DFT results

[LDA] hexagonal Mn₃Fe₃SnGe in P6̄m2: net magnetic moment μ = 1.3 Bohr magnetons per atom